Computed values

formula & space group & functional & avg. Im ε$_{inter}$ for λ from 800 to 2500 nm \\
\hline
As3 Ni4 Pd1 Y2 & No. 115 & r2SCAN & 33 \\
Co2 Hf2 Y1 & No. 139 & r2SCAN & 29 \\
ZrPdSb & Pnma & r2SCAN & 25 \\
Au1 Ge2 Y2 & No. 127 & r2SCAN & 20 \\
Ga4 La1 Rh1 Ru2 & No. 166 & r2SCAN & 30 \\
Cu2 Sb1 Se3 & No. 12 & r²SCAN+rVV10 & 9.1 \\
Ga3 Ti2 V2 & No. 65 & r2SCAN & 35 \\
P1 Pt1 Sb1 & No. 14 & r2SCAN & 5.6 \\
Au6 Mg1 Sn1 & No. 123 & r2SCAN & 44 \\
Ti3ZnGa2 & P4/mmm & r2SCAN & 33 \\
Co3 In1 Ti2 & No. 123 & r2SCAN & 18 \\
Ag1 Ga3 Sc4 & No. 123 & r2SCAN & 27 \\
Ir6 Ti1 Zr5 & No. 12 & r2SCAN & 34 \\
Ni4Al & I4/m & r2SCAN & 44 \\
Hf3 Se2 & No. 139 & r²SCAN+rVV10 & 9.3 \\
Ba2 Ga5 Sn3 & No. 115 & r2SCAN & 30 \\
As1 Cu2 S3 & No. 36 & r2SCAN & 6.9 \\
In1 Se2 Ta1 & No. 187 & r2SCAN & 24 \\
Cu5 Sb2 & No. 72 & r2SCAN & 36 \\
Hf1 Re2 & No. 194 & r2SCAN & 43 \\
Ba8PdPt3 & R-3m & r²SCAN+rVV10 & 18 \\
Ca7 In3 N2 & No. 65 & r2SCAN & 6.3 \\
Y4IrGe8 & Pmm2 & r2SCAN & 38 \\
Ge1 La8 S4 Se3 & No. 166 & r²SCAN+rVV10 & 10 \\
WMoNi2P4 & P-6m2 & r2SCAN & 25 \\
HfRh4In3 & I4/mmm & r2SCAN & 20 \\
Ag2 Al5 Ba1 & No. 71 & r2SCAN & 26 \\
Hf6 Pt1 Zn5 & No. 71 & r2SCAN & 37 \\
Y2MgZn3 & P-3m1 & r2SCAN & 37 \\
Co1 Cr1 Ge1 & No. 194 & r2SCAN & 30 \\
CaY2Ga6 & P6/mmm & r2SCAN & 18 \\
As2 Ca1 Ce1 Pt2 & No. 164 & r2SCAN & 23 \\